Compound  Case  Functional  Remark  Result
amorphous HfO2 with 6.7 OH per nm²  band of the torsion of OH bonded to Hf (one mode per cell) at the reacting site before the step O-H* + MoO2Cl2 → O-MoO2Cl* + HCl, 1.2 nm² cell  r2SCAN+rVV10  such values missed their lab check in r2SCAN+rVV10; one small patch, and a learned potential made the glass  vibrational frequency in the harmonic approximation 676 cm⁻¹; harmonic freq. (deuterated, H → D) 472 cm⁻¹
HCOO adsorbed on Mo(110) already carrying 2.9 (CH3)3CN adsorbates per square nanometre  simulation cell of 1.75 nm² in the surface plane  RPBE//rev-vdW-DF2  the same calculation in rev-vdW-DF2 missed its lab check on clean surfaces  formation energy referenced to gas-phase H2O, CH4 and H2 1.55 eV
(101)-oriented alpha-cristobalite SiO2 with 4.9 Q3 Si-OH surface sites per nm²  gain peak (mostly the C-C stretch of CH3 bonded to C) in the infrared difference spectrum (after less before, reacting groups only, field normal to the surface, 20 cm-1 line width) of the step O-H* + Mo(NtBu)2(NMe2)2 → O-Mo(NtBu)2(NMe2)* + HNMe2, lateral cell size 1.6 nm²  r2SCAN+rVV10  such values missed their lab check in r2SCAN+rVV10; the product may have lower forms  vibrational frequency in the harmonic approximation 1231 cm⁻¹
gas-phase ion-pair formation e⁻ + BMe2(OPh) → BMe(OPh)⁺ + CH3⁻ + e⁻  -  CCSD(T)//ωB97X-D3(BJ)  not checked against measurements  minimum energy thermochemically required for the reaction at 0 K 10.12 eV
zinc-blende gallium monophosphide  Ge atom occupying a P lattice site, net spin moment: 1 μB for charge 0, 0 μB for charge -1  HSE06 hybrid DFT  such energies were too low in their lab check  Eem^vert (e⁻ capture, initial q = 0) 1.76 eV; vertical photoionization energy for hole emission from charge state 0 0.50 eV
amorphous InGaZnO4 surface carrying 6.9 × 10¹⁴ OH/cm²  band of the O-H stretch of OH bonded to Ga and In (one mode per cell) at the reacting site before the step O-H* + TiCl4 → O-TiCl3* + HCl, lateral cell size 1.2 nm²  rev-vdW-DF2  such values missed their lab check in r2SCAN+rVV10; one small patch, and a learned potential made the glass  vibrational frequency in the harmonic approximation 3644 cm⁻¹
reaction Rh(EtCp)(chd)* + O* → Rh(chd)* + cyclo[C(CH2CH3)CH(O)CHCHCH]* on Rh(100)  chd: 1,3-cyclohexadiene  harmonic transition-state theory on r2SCAN+rVV10//rev-vdW-DF2  the same calculation in rev-vdW-DF2 missed its lab check on barriers; the path may rise further; only an estimate, as no saddle converged  log₁₀(k1/s⁻¹), forward step, per site with θ = 1 for each adsorbed reactant, T = 200 °C 6.5; log₁₀(k1/s⁻¹), forward step, per site with θ = 1 for each adsorbed reactant, T = 300 °C 7.5; log₁₀(k1/s⁻¹), forward step, per site with θ = 1 for each adsorbed reactant, T = 400 °C 8.3; log10 of the reverse rate coefficient in s⁻¹ per surface site at 300 °C, for unit coverages of the reacting species -10.3
hexagonal lanthanum sesquioxide  Sc atom occupying a La lattice site, charge +1, spin 1/2, about Cs symmetry, nucleus: O with 1 Sc at 2.01 Å and 3 La at 2.45 to 2.62 Å, 3.01 Å from the atom with the most spin, mean of 2 alike  HSE06 hybrid DFT  -  Fermi contact hyperfine coupling a_iso of ¹⁷O -5.72 MHz; anisotropic ¹⁷O hyperfine coupling constant b (A∥ = a + 2b) -7.53 MHz; nuclear quadrupole coupling constant of ¹⁷O -1.19 MHz; asymmetry parameter η 0.16; net unpaired spin inside the atomic Voronoi polyhedron 0.042 electrons; l = 0 projected spin population in the atom's PAW sphere 0.001 electrons